DFT results

Q: What does r2SCAN+rVV10 give for the band of the antisymmetric deformation of CH3 bonded to N (mixed with the antisymmetric deformation of CH3 bonded to C; scissor of CH2 bonded to C and N; 6 modes per cell) at the reacting site after the step O-H* + Hf(NEtMe)4 → O-Hf(NEtMe)3* + HNEtMe on Ge(100)-(2×1), with one OH and one H on each dimer, and every OH on the same side of the row (1.3 nm² cell) (remark: the product may have lower forms)?
A: The harmonic wavenumber of the band's lowest mode is 1434 cm-1, the harmonic wavenumber of the band's highest mode is 1504 cm-1, the harmonic wavenumber (as seen by a field normal to the surface) is 1468 cm-1 and the harmonic wavenumber (as seen by a field parallel to the surface) is 1482 cm-1.

Q: What does r2SCAN+rVV10 give for the band of the antisymmetric Si-H stretch of SiH3 bonded to Ge (2 modes per cell) at the reacting site after the step SiH3CH3(g) → SiH3* + CH3* (at the two atoms of one dimer (bare Ge and bare Ge)) on H/Si(001)-(2×1) (fully covered apart from the reacting sites) (cell covering 2.4 square nanometres) (remark: the product may have lower forms)?
A: The harmonic wavenumber of the band's lowest mode is 2212 cm-1 and the harmonic wavenumber of the band's highest mode is 2217 cm-1.

Q: What does r2SCAN+rVV10 give for the band of the antisymmetric deformation of CH3 bonded to Si (2 modes per cell) at the reacting site after the step N-H* + SiMe2(NMe2)2 → N-SiMe(NMe2)2* + CH4 on β-phase Si3N4 (0001) surface with areal densities of 6.0 NH2/nm² and 6.0 NH/nm² (cell covering 1.5 square nanometres) (remark: such values missed their lab check in r2SCAN+rVV10; the product may have lower forms)?
A: The harmonic wavenumber of the band's lowest mode is 1444 cm-1 and the harmonic wavenumber of the band's highest mode is 1454 cm-1.

Q: What does r2SCAN+rVV10 give for the band of the bend of OH bonded to Si (mixed with the Si-O stretch of OH bonded to Si; motion of the slab's own bonds; 4 modes per cell) at the reacting site before the step O-H* + SiMe2(NMe2)2 → O-SiMe(NMe2)2* + CH4 on α-cristobalite SiO2(101) with 4.9 single silanols per nm² (1.6 nm² cell) (remark: such values missed their lab check in r2SCAN+rVV10)?
A: The harmonic wavenumber of the band's lowest mode is 949 cm-1, the harmonic wavenumber of the band's highest mode is 983 cm-1, the harmonic wavenumber (as seen by a field normal to the surface) is 950 cm-1 and the harmonic wavenumber (as seen by a field parallel to the surface) is 962 cm-1.

Q: What does r2SCAN+rVV10 give for the band of the antisymmetric Pt-O stretch of O bonded to three Pt (8 modes per cell) on Pt(111), with a quarter layer of O in fcc hollows (2×2) (cell covering 1.1 square nanometres) (remark: such values missed their lab check in r2SCAN+rVV10)?
A: The harmonic wavenumber of the band's lowest mode is 427 cm-1 and the harmonic wavenumber of the band's highest mode is 436 cm-1.

Q: What does r2SCAN+rVV10 give for the band of the antisymmetric C-H stretch of CH3 bonded to Si (the lower in wavenumber of 2 such; 2 modes per cell) at the reacting site after the step SiMe3(NMe2) → SiMe3* + NMe2* on bare AlN(10-10) (0.9 nm² cell) (remark: the product may have lower forms)?
A: The harmonic wavenumber of the band's lowest mode is 3087 cm-1 and the harmonic wavenumber of the band's highest mode is 3095 cm-1.

Task: estimate the r2SCAN+rVV10 result for the band of the C-H stretch of CH bonded to two C and Ru (the higher in wavenumber of 2 such; 3 modes per cell) at the reacting site after the step aniline → NHPh* + H* (aniline dissociates at a bond to H) on clean Ru(0001) (cell covering 1.0 square nanometres) (remark: such values missed their lab check in r2SCAN+rVV10; the product may have lower forms).
Answer: harmonic wavenumber of the band's lowest mode 3120 cm-1 and harmonic wavenumber of the band's highest mode 3141 cm-1

Task: estimate the r2SCAN+rVV10 result for the band of the bend of OH bonded to two Hf (the 3rd highest in wavenumber of 3 such; 3 modes per cell) at the reacting site before the step O-H* + HfCl4 → O-HfCl3* + HCl on OH-terminated monoclinic HfO2(001) (7.6 bridging OH nm⁻²) (cell covering 1.1 square nanometres) (remark: such values missed their lab check in r2SCAN+rVV10; less sure, as it couples to atoms that were held).
Answer: harmonic wavenumber of the band's lowest mode 622 cm-1, harmonic wavenumber of the band's highest mode 643 cm-1, harmonic wavenumber (as seen by a field normal to the surface) 634 cm-1 and harmonic wavenumber (as seen by a field parallel to the surface) 629 cm-1

Q: What does r2SCAN+rVV10 give for the band of the bend of SiH bonded to three C (4 modes per cell) at the reacting site before the step H* + H* → H2(g) (at two neighbouring atoms of a step's edge (Si-H and Si-H); with very narrow terraces) on H-terminated 4H-SiC(000-1) with bilayer steps (cell covering 2.6 square nanometres) (remark: less sure, as it couples to atoms that were held)?
A: The harmonic wavenumber of the band's lowest mode is 804 cm-1, the harmonic wavenumber of the band's highest mode is 828 cm-1, the harmonic wavenumber (as seen by a field normal to the surface) is 822 cm-1 and the harmonic wavenumber (as seen by a field parallel to the surface) is 810 cm-1.

Q: What does r2SCAN+rVV10 give for the band of the rock of CH3 bonded to Si (mixed with the bend of OH bonded to two Al; the highest in wavenumber of 3 such; 4 modes per cell) at the reacting site after the step O-H* + SiMe3(NMe2) → O-SiMe3* + HNMe2 on hydroxylated α-Al2O3(0001), with 15.3 bridging OH per nm² (1.4 nm² cell) (remark: such values missed their lab check in r2SCAN+rVV10; the product may have lower forms)?
A: The harmonic wavenumber of the band's lowest mode is 821 cm-1, the harmonic wavenumber of the band's highest mode is 862 cm-1, the harmonic wavenumber (as seen by a field normal to the surface) is 854 cm-1 and the harmonic wavenumber (as seen by a field parallel to the surface) is 836 cm-1.